Simulation summary

Within r²SCAN, SrSc2Si3O10 [P21/m] (600 K) is found to have a κ_lat (a axis) of 3.2 W m-1 K-1, a b-axis lattice thermal conductivity of 2.7 W m-1 K-1 and a κ_lat (c axis) of 3.1 W m-1 K-1.